{"formula": "otherwise H-saturated Ge(001)(2×1)", "case": "reaction SnCl2(g) → SnCl2* (addition to dangling bonds; the Sn atom bridges the two sites) at the two atoms of one dimer (bare Ge and bare Ge), 2.56 nm² surface cell", "xc": "r2SCAN+rVV10", "remark": "not checked against measurements; one of the step's bonds has already formed", "adsorption energy before reaction (negative if bound) [eV]": -1.89}
{"formula": "β-Si3N4(10-10) with 4.5 NH2 and 4.5 NH per nm²", "case": "etch step (*N)3SiF + HF(g) → (*N)2SiF2 + *NH (HF breaking the Si-N back bond, with a neighbouring group of the surface as the proton's relay), 1.32 nm² cell", "xc": "rev-vdW-DF2//r2SCAN+rVV10", "remark": "not checked against measurements", "reactant adsorption energy (negative if bound) [eV]": -0.92, "product energy relative to the separated reactants [eV]": -0.33, "reaction energy E_rxn of product formation at the best site located, referenced to infinitely separated reactants [eV]": -0.61}
{"formula": "diamond(100)-(2×1) with each dimer atom capped by one F", "case": "etch step (*C)2(*CF)CF + HF(g) → (*C)(*CF)CF2 + *CH (HF breaking the C-C back bond), 1.01 nm² surface cell", "xc": "RPBE//r2SCAN+rVV10", "remark": "not checked against measurements", "reactant adsorption energy (negative if bound) [eV]": 0.07, "product energy relative to the separated reactants [eV]": 5.53}
{"formula": "α-cristobalite SiO2(101) with 4.9 single silanols per nm²", "case": "reaction O-H* + VO(OiPr)3 → O-V(OH)(OiPr)3* (addition across a double bond), 1.63 nm² cell", "xc": "ωB97M-V//r2SCAN+rVV10", "remark": "not checked against measurements", "adsorption energy before reaction (negative if bound) [eV]": -1.26, "reaction energy from separated reactants to product [eV]": -0.43, "E_rxn at the most stable site found (product vs. separated reactants) [eV]": -0.70}
{"formula": "clean InAs(001)-(2×4)β2", "case": "reaction Ga(C2H5)3(g) → Ga(C2H5)2* + C2H5* (dissociative adsorption; Ga(C2H5)2 goes to the As atom and C2H5 to the In atom) at a threefold atom at the trench's edge and the dimer atom that it bears (bare In and bare As), 2.96 nm² surface cell", "xc": "r2SCAN+rVV10", "remark": "not checked against measurements", "adsorption energy before reaction (negative if bound) [eV]": -1.05, "reaction energy from separated reactants to product [eV]": -1.40}
{"formula": "dimerized silicon (100)-(2×1) whose dimers each carry one hydrogen atom and one OH group, the latter always on the same side of the row", "case": "reaction O-H* + ZrCp(NMe2)3 → O-Zr(C5H5)(NMe2)2* + HNMe2 (first ligand exchange), 1.18 nm² supercell", "xc": "RPBE//r2SCAN+rVV10", "remark": "not checked against measurements", "reactant adsorption energy (negative if bound) [eV]": 0.33, "ΔE_rxn (separated reactants → separated products) [eV]": -0.52, "energy of reaction ΔEr at the most favourable site studied (reactants and products both separated) [eV]": -0.88, "pre-desorption reaction energy E_rxn (vs. separated reactants) [eV]": 0.56, "desorption energy E_des of the gaseous product [eV]": -1.08}
{"formula": "chlorinated α-Al2O3(0001), with 5.1 terminal Cl and 5.1 bridging OH per nm²", "case": "reaction O-H* + GaMe3 → O-GaMe2* + CH4 (first ligand exchange), 1.37 nm² surface cell", "xc": "rev-vdW-DF2//r2SCAN+rVV10", "remark": "not checked against measurements", "adsorption energy before reaction (negative if bound) [eV]": -0.35}
{"formula": "hydroxylated monoclinic HfO2(001), with 7.6 bridging OH per nm²", "case": "reaction O-Zr(C5H5)(NMe2)2* + H2O → O-Zr(C5H5)(NMe2)(OH)* + HNMe2 (co-reactant's ligand exchange; following O-H* + ZrCp(NMe2)3 → O-Zr(C5H5)(NMe2)2* + HNMe2; the grafted Zr is bonded to two O and one OH of the surface), 1.06 nm² supercell", "xc": "HSE06-D3(BJ)//r2SCAN+rVV10", "remark": "not checked against measurements", "reactant adsorption energy (negative if bound) [eV]": -0.86, "ΔE_rxn (separated reactants → separated products) [eV]": -0.37, "energy of reaction ΔEr at the most favourable site studied (reactants and products both separated) [eV]": -1.21, "pre-desorption reaction energy E_rxn (vs. separated reactants) [eV]": -1.19, "desorption energy E_des of the gaseous product [eV]": 0.81}
{"formula": "(10-10) face of AlN with no preadsorbed species", "case": "etch step *Al + *NH2 + HF(g) → *Al-F + NH3(g) (HF turning NH2 into NH3; once the site has reacted with 2 HF), 0.93 nm² surface cell", "xc": "RPBE//r2SCAN+rVV10", "remark": "not checked against measurements", "reactant adsorption energy (negative if bound) [eV]": -0.75, "ΔE (separated reactants → separated products) [eV]": -0.95}
{"formula": "wurtzite ZnO(10-10) surface, hydroxylated to 3.0 terminal OH nm⁻² and 3.0 bridging OH nm⁻², with 3.0 H2O nm⁻²", "case": "reaction O-H* + GaMe3 → O-GaMe2* + CH4 (first ligand exchange), 1.34 nm² surface cell", "xc": "r2SCAN+rVV10", "remark": "not checked against measurements", "adsorption energy before reaction (negative if bound) [eV]": -1.05, "ΔE_rxn from the separated reactants to the separated products [eV]": -2.14, "pre-desorption reaction energy, from separated reactants to adsorbed products [eV]": -2.38, "E_des of the gaseous product [eV]": 0.24}
{"formula": "ZnF2(110) with a single ZnF2 unit added", "case": "ligand transfer F* + SiCl4 → Cl* + SiFCl3, which hands Cl to the added Zn atom (originally bonded to 5 F), 1.65 nm² surface cell", "xc": "rev-vdW-DF2//r2SCAN+rVV10", "remark": "not checked against measurements", "adsorption energy before reaction (negative if bound) [eV]": -0.59, "energy of the adsorbed product state with respect to the separated reactants [eV]": -1.29, "reaction energy ΔE = E(separated products) − E(separated reactants), lowest-energy surface structure found [eV]": -0.91}
{"formula": "GaAs(110) surface with every top-layer Ga capped by one OH and every top-layer As capped by one H", "case": "reaction O-H* + Hf(NMe2)4 → O-Hf(NMe2)3* + HNMe2 (first ligand exchange), 1.35 nm² surface cell", "xc": "rev-vdW-DF2//r2SCAN+rVV10", "remark": "not checked against measurements; a more strongly bound state lies off this path", "adsorption energy before reaction (negative if bound) [eV]": -1.06}
{"formula": "GaN(10-10) surface without adsorbates", "case": "reaction N2H4(g) → NH2* + NH2* (dissociative adsorption; NH2 goes to the Ga atom and NH2 to the N atom) at two bonded surface atoms (bare Ga and bare N), 1.32 nm² surface cell", "xc": "rev-vdW-DF2//r2SCAN+rVV10", "remark": "not checked against measurements", "adsorption energy before reaction (negative if bound) [eV]": -2.01, "reaction energy from separated reactants to product [eV]": -1.84}
{"formula": "adsorbate-free Co(0001)", "case": "reaction SiCl4 → SiCl3* + Cl* (dissociative adsorption), 0.84 nm² surface cell", "xc": "rev-vdW-DF2//r2SCAN+rVV10", "remark": "not checked against measurements", "adsorption energy before reaction (negative if bound) [eV]": -0.41, "E_rxn at the most stable site found (product vs. separated reactants) [eV]": -2.13}
{"formula": "clean (110)-oriented InP surface", "case": "reaction Zn(C2H5)2(g) → ZnC2H5* + C2H5* (dissociative adsorption; ZnC2H5 goes to the P atom and C2H5 to the In atom) at two bonded surface atoms (bare In and bare P), 1.47 nm² supercell", "xc": "r2SCAN+rVV10", "remark": "not checked against measurements", "reactant adsorption energy (negative if bound) [eV]": -1.05, "reaction energy ΔE (separated reactants → product) [eV]": -1.48}
{"formula": "InN(11-20) surface without adsorbates", "case": "reaction Ga(C2H5)3(g) → Ga(C2H5)2* + C2H5* (dissociative adsorption; Ga(C2H5)2 goes to the N atom and C2H5 to the In atom) at two bonded surface atoms (bare In and bare N), 1.40 nm² surface cell", "xc": "ωB97M-V//r2SCAN+rVV10", "remark": "not checked against measurements", "adsorption energy before reaction (negative if bound) [eV]": -2.47, "reaction energy from separated reactants to product [eV]": -2.63}
{"formula": "bare anatase TiO2(001) surface", "case": "etch step CF3I(g) → CF3 (on 1 O and 1 Ti) + I (on 1 Ti), with the surface's Ti-O parted (CF3I breaking its C-I bond), 1.28 nm² surface cell", "xc": "RPBE//r2SCAN+rVV10", "remark": "not checked against measurements; the surface is metastable, as it has a lower form", "adsorption energy before reaction (negative if bound) [eV]": -0.30, "reaction energy relative to the separated reactants [eV]": -1.39}
{"formula": "β-ZrF4(100) with one additional formula unit of ZrF4", "case": "ligand transfer F* + SiCl3(CH3) → Cl* + SiFCl2(CH3), which hands Cl to the added Zr atom (originally bonded to 6 F), 1.54 nm² surface cell", "xc": "RPBE//r2SCAN+rVV10", "remark": "not checked against measurements", "adsorption energy before reaction (negative if bound) [eV]": 0.28, "ΔE_rxn (separated reactants → separated products) [eV]": 0.10, "energy of the adsorbed product state with respect to the separated reactants [eV]": 0.23, "desorption energy (E_des) of the gas-phase product [eV]": -0.13, "reaction energy ΔE = E(separated products) − E(separated reactants), lowest-energy surface structure found [eV]": -0.09}
{"formula": "(110)-oriented GaSb with a clean surface", "case": "etch step *Ga + *SbH2 + HF(g) → *Ga-F + SbH3(g) (HF turning SbH2 into SbH3; once the site has reacted with 2 HF), 1.58 nm² surface cell", "xc": "RPBE//r2SCAN+rVV10", "remark": "not checked against measurements; the reference surface relaxed to a lower form", "adsorption energy before reaction (negative if bound) [eV]": -0.25, "ΔE_rxn (separated reactants → separated products) [eV]": 0.50, "energy of the adsorbed product state with respect to the separated reactants [eV]": 0.63}
{"formula": "TiN(111), with a full layer of NH in the places of the next N", "case": "reaction N-H* + Zr(NMe2)4 → N-Zr(NMe2)3* + HNMe2 (first ligand exchange), 0.93 nm² surface cell", "xc": "r2SCAN+rVV10", "remark": "not checked against measurements", "adsorption energy before reaction (negative if bound) [eV]": -0.98, "ΔE_rxn from the separated reactants to the separated products [eV]": -1.12, "energy of reaction from isolated reactants to isolated products, at the best site identified [eV]": -1.51, "pre-desorption reaction energy, from separated reactants to adsorbed products [eV]": -1.24, "E_des of the gaseous product [eV]": 0.12}
{"formula": "clean (001)-oriented slab of monoclinic WO3", "case": "etch step HBr(g) → Br (on 1 W) + H (on 1 O) (HBr splitting its H-Br bond, starting over W and O), 1.08 nm² surface cell", "xc": "r2SCAN+rVV10", "remark": "not checked against measurements", "adsorption energy before reaction (negative if bound) [eV]": -0.63, "reaction energy relative to the separated reactants [eV]": -0.74}
{"formula": "ML MoS2 with 1/16 of its upper-layer S sites vacant", "case": "etch step SF4(g) → F (on 3 Mo) + SF3 (near the surface, with no covalent bond to it) (SF4 breaking its S-F bond), 1.40 nm² surface cell", "xc": "RPBE//r2SCAN+rVV10", "remark": "not checked against measurements", "reactant adsorption energy (negative if bound) [eV]": 0.18}
{"formula": "fluorinated β-Ga2O3(010), with 11.6 F per nm²", "case": "ligand transfer F* + B(CH3)3 → CH3* + BF(CH3)2, which hands CH3 to a top Ga atom (originally bonded to 3 F and 2 O), 1.37 nm² cell", "xc": "RPBE//r2SCAN+rVV10", "remark": "not checked against measurements; the surface is metastable, as it has a lower form", "adsorption energy before reaction (negative if bound) [eV]": 0.63, "ΔE_rxn (separated reactants → separated products) [eV]": -0.64, "energy of the adsorbed product state with respect to the separated reactants [eV]": -0.45, "desorption energy (E_des) of the gas-phase product [eV]": -0.19}